| Compound | Symmetry | Theory | Volume per atom [Å³/atom] |
|---|---|---|---|
| Ga3 Ir1 Sc1 Sn2 Y2 | Amm2 | HSE | 20.9 |